Calculated properties

The reaction RuCpEt(CO)2 → Ru(C5H5)(CO)2* + Et* (RuCpEt(CO)2 = dicarbonyl(cyclopentadienyl)(ethyl)ruthenium) at a full inhibitor layer of bis(dimethylamino)dimethylsilane (bound by SiMe2(NMe2)2 → SiC4H12N* + C2H6N*; 1.1 per nm²), less one molecule per cell, on bare TiN(100) (1.78 nm² cell, gas at 10 Pa) was studied in transition-state theory on rev-vdW-DF2//r2SCAN+rVV10 (remark: not checked against measurements; its electronic state is in doubt; the product can fall back, so it assumes a further step that takes 1 s; with estimated vibrations), where its log10 of the net rate per site in s⁻¹, ignoring competing reactions (150 °C) equals 0.3, its log10 of the net rate per site in s⁻¹, ignoring competing reactions (250 °C) equals -0.7 and its log10 of the net rate per site in s⁻¹, ignoring competing reactions (350 °C) equals -2.8. Within RPBE//r2SCAN+rVV10, the reaction MoF6 → MoF5* + F* on unpassivated (111)-oriented CoSi2 with a terminal Si-Co-Si trilayer (1.10 nm² cell) (remark: r2SCAN+rVV10 missed its lab check on barriers; a higher saddle may lie on the way; a lower path may exist; a structure isn't fully relaxed; includes a rearrangement of the surface; other bonds change too; the adsorbed molecule has a nearly broken bond; the saddle covers only part of the step; the saddle may be that of another motion) is found to have an activation barrier (from the adsorbed state) of 0.09 eV.